Simulation summary

[LDA] Ca1 Mn1 O3 (No. 62), non-spin-polarized (remark: doubtful: it includes the strain energy of another functional's geometry): energy referenced to the solution from a ferromagnetic initial guess = 563.5 meV per Mn atom